Simulation summary

BaSrIrO4 in I4mm, tetragonal
functional: r2SCAN
density of states within about 0.2 eV of the Fermi energy: 0.514 states/eV per atom

Ni3Cu3Sn2 in R3m, rhombohedral, external pressure of 3 GPa
functional: PBEsol
density of states within about 0.2 eV of the Fermi energy: 0.442 states/eV per atom